DFT results

Calculations on the Si_P defect in Al4AsP3 [#186] with the study of a defect (r²SCAN, along one configuration coordinate) yield an acceptor-related photoluminescence bandwidth (room temperature) of 0.27 eV and a HR factor of the defect of 4.9.

With r²SCAN+rVV10, we obtain for Mg6SbAsN2 [Pmma] a crystal density of 3.96 g/cm^3, a ΔE vs. competing phases of 5 meV atom⁻¹ and an atomisation energy per atom of 3.48 eV atom⁻¹.

With DFT (r2SCAN), we obtain for Y4SbTe4 [#87] a bulk modulus K of 46 GPa.

Calculations on the (001) facet of CuGaSnS4 (copper gallium tin sulfide) [#82] (slab: large) with the study of adsorption in HSE06 (starting from r²SCAN's structures) yield an adsorption energy E_ads of CO calculated with the HSE06 hybrid functional of -0.59 eV.

Calculations on AuPS [Pnma] with DFT (r2SCAN) yield a shear modulus of elasticity of 16 GPa and a tensile modulus of 41 GPa.

With r²SCAN+rVV10, we obtain for Ge4Se3S [#6] a crystal density of 5.05 g/cm^3, a ΔE vs. competing phases of 31 meV atom⁻¹ and an atomisation energy per atom of 3.65 eV atom⁻¹.

Calculations on Pb(CO3)2 [#14] with DFT (r2SCAN) yield a shear modulus of elasticity of 24 GPa and a tensile modulus of 60 GPa.

Calculations on Ac2Pd6Si (actinium palladium silicide) [#99] with DFT (r2SCAN) yield a shear modulus of elasticity of 29 GPa and a tensile modulus of 79 GPa.

Calculations on the H_i defect in rubidium metatitanate [#64] with derived from HSE06, and from the study of a defect (r²SCAN, against HSE06's band edges) yield a H⁺ formation energy at the hydrogen donor level of 1.98 eV.

Calculations on orthorhombic samarium aluminate with DFT (r2SCAN) yield a bulk modulus K of 200 GPa. Experimentally, it has a bulk modulus of 198 GPa (perovskite, isotropic aggregate).

With r²SCAN+rVV10, we obtain for CsPr3CTe3 [#176] a shear modulus of elasticity of 8 GPa and a tensile modulus of 20 GPa.

With DFT (r2SCAN), we obtain for the (11-20) facet of Mn6Ni5CuAl4 intermetallic [#160] a work function of 4.59 eV.